{"formula": "ordered GeSe₀.₇₅Te₀.₂₅", "sg": "P4mm", "xc": "LDA", "lowest optical phonon frequency at Γ (imaginary shown as negative) [cm^-1]": -59.47}
{"formula": "W4BO", "sg": "I-4m2", "xc": "PBEsol", "DOS within ~0.2 eV of EF [states/eV per atom]": 0.435}
{"formula": "Co₂NiSi", "sg": "Fm3̄m", "xc": "PBEsol", "crystallographic density Dx [g/cc]": 8.227, "⟨dNN⟩ [Å]": 2.376, "length of lattice vector a [Å]": 5.487, "average distance from the Ni site to its 8 nearest neighbors [Å]": 2.376}
{"formula": "PbAu2O4", "sg": "I41/a", "xc": "MACE-MPA-0 (machine-learned potential)", "E_f [eV/atom]": -0.64}
{"formula": "SiGeN2O", "sg": "Cc", "case": "+1% uniaxial strain along [100]", "xc": "PBE", "V/N [Å³ per atom]": 13.2}
{"formula": "SbScSe₂Te", "sg": "R3m", "xc": "SevenNet-l3i5+D3(BJ) (machine-learned potential)", "remark": "without LO-TO splitting", "highest optical phonon frequency at Γ [cm^-1]": 258}
{"formula": "Fe5Ni2", "sg": "C2/m", "case": "-1.2% biaxial strain in the (001) plane", "xc": "PBE", "length of lattice vector a [Å]": 16.58, "b lattice parameter [Å]": 3.888, "c-axis lattice parameter [Å]": 2.480, "crystallographic density Dx [g/cc]": 8.293, "⟨dNN⟩ [Å]": 2.416, "minimum first-shell distance around Fe [Å]": 2.410}
{"formula": "ordered Cd₀.₅Zn₀.₅S₀.₅Se₀.₅", "sg": "Pmm2", "xc": "PBEsol", "average electron effective mass [m_0]": 0.10}
{"formula": "IrO₄Ti", "sg": "Cmmm", "case": "+2% uniaxial strain along [001], other dimensions held", "xc": "PBEsol", "lowest optical phonon frequency at Γ (imaginary shown as negative) [cm^-1]": -135.6}
{"formula": "CuGaO₄Si", "sg": "C2/m", "xc": "r2SCAN", "length of lattice vector a [Å]": 10.20, "b lattice parameter [Å]": 5.607, "c-axis lattice parameter [Å]": 4.984, "crystallographic density Dx [g/cc]": 5.249, "⟨dNN⟩ [Å]": 1.764, "lattice angle β of the conventional cell [deg]": 90.22}
{"formula": "CuKS₃Zr", "sg": "Cmcm", "case": "+2% biaxial strain in the (100) plane, other dimensions held", "xc": "PBE", "⟨dNN⟩ [Å]": 2.522, "minimum first-shell distance around S [Å]": 2.308, "longest S–X distance (X = first-shell neighbor) [Å]": 2.668}
{"formula": "LaO₆Sc₂Y", "sg": "P4/mmm", "case": "on the lattice of LaYAl2O6", "xc": "WC", "computed Eg [eV]": 2.30}
{"formula": "Al₃Ir", "sg": "R3̄m", "case": "-1.6% uniaxial strain along [1-100]", "xc": "PBEsol", "computed Eg [eV]": 0.00}
{"formula": "ordered Ta₀.₂₅Nb₀.₇₅C", "sg": "P6̄m2", "case": "+2.4% biaxial strain in the (0001) plane", "xc": "PBE", "remark": "doubtful", "strain energy per atom [meV per atom]": 23.53}
{"formula": "SiGe", "sg": "Pmm2", "xc": "SevenNet-l3i5 (machine-learned potential)", "Hill shear modulus [GPa]": 38.95, "VRH Young's modulus [GPa]": 100.3, "Hill-averaged Poisson ratio": 0.288, "estimated Vickers hardness (empirical correlation) [GPa]": 5.881, "polycrystalline longitudinal sound velocity [km/s]": 5.858, "transverse acoustic velocity vT in polycrystalline form [km/s]": 3.199}
{"formula": "GeTi2O6", "sg": "C222", "xc": "r2SCAN", "computed Eg [eV]": 4.09}
{"formula": "WMoTe4", "sg": "P-6m2", "xc": "rev-vdW-DF2", "length of lattice vector a [Å]": 3.535, "c-axis lattice parameter [Å]": 14.09, "crystallographic density Dx [g/cc]": 8.604, "⟨dNN⟩ [Å]": 2.734}
{"formula": "fluorite-type Al₂Cu", "xc": "WC", "DOS within ~0.2 eV of EF [states/eV per atom]": 0.283, "mean Fermi velocity ⟨vF⟩ [10⁵ m/s]": 11.38}
{"formula": "Co₂FeNi", "sg": "P4/mmm", "case": "-1% uniaxial strain along [100]", "xc": "LDA", "magnetization M [μB/atom]": 1.47}
{"formula": "Bi₄Ca₂MnTi", "sg": "P4̄m2", "xc": "r2SCAN", "remark": "doubtful", "magnetization M [μB/atom]": 0.35}
{"formula": "Al₄BN₆Y", "sg": "P3m1", "xc": "PET-MAD-S 1.6 (machine-learned potential)", "remark": "without LO-TO splitting", "highest optical phonon frequency at Γ [cm^-1]": 1137}
{"formula": "2H-S₂Sn", "case": "-2.4% biaxial strain in the (0001) plane", "xc": "SevenNet-0+D3(BJ) (machine-learned potential)", "V/N [Å³ per atom]": 22.0}
{"formula": "Zr3HfO8", "sg": "Amm2", "case": "-3% uniaxial strain along [100]", "xc": "SevenNet-0 (machine-learned potential)", "V/N [Å³ per atom]": 11.5}
{"formula": "PtSe₄Ti", "sg": "P3̄m1", "case": "+1% biaxial strain in the (0001) plane", "xc": "GFN1-xTB (tight binding)", "remark": "doubtful: it relaxed to a cell whose proportions differ from the given one's by over 8%", "DOS within ~0.2 eV of EF [states/eV per atom]": 0.851, "strain energy per atom [meV per atom]": 1.451, "average in-plane stress (σxx + σyy)/2 (tensile > 0) [GPa]": 1.075}
{"formula": "InN₂Y", "sg": "R3̄m", "xc": "PBE", "average electron effective mass [m_0]": 0.17}
{"formula": "ordered Ga₀.₅Al₀.₅N", "sg": "P3m1", "xc": "PET-OMat-S (machine-learned potential)", "lowest optical phonon frequency at Γ (imaginary shown as negative) [cm^-1]": 184.9}
{"formula": "KLiO", "sg": "I4/mmm", "xc": "PBE", "average electron effective mass [m_0]": 0.50}
{"formula": "AgGa", "sg": "Pm-3m", "xc": "r2SCAN", "DOS within ~0.2 eV of EF [states/eV per atom]": 0.345, "mean Fermi velocity ⟨vF⟩ [10⁵ m/s]": 12.16}
{"formula": "AgCuIn", "sg": "Cm", "case": "+2% biaxial strain in the (001) plane", "xc": "PBEsol", "length of lattice vector a [Å]": 13.71, "b lattice parameter [Å]": 4.557, "c-axis lattice parameter [Å]": 7.798, "crystallographic density Dx [g/cc]": 9.608, "⟨dNN⟩ [Å]": 2.682, "minimum first-shell distance around Cu [Å]": 2.602}
{"formula": "AlFe₆SbZr₄", "sg": "P3̄m1", "case": "no spin", "xc": "WC", "DOS within ~0.4 eV of EF [states/eV per atom]": 1.446}
{"formula": "AlLuP₂", "sg": "P3m1", "xc": "PBEsol", "V/N [Å³ per atom]": 24.3}
{"formula": "F₈K₂Mn₂Sr", "sg": "R3̄m", "xc": "PBE+U", "E_f [eV/atom]": -3.16}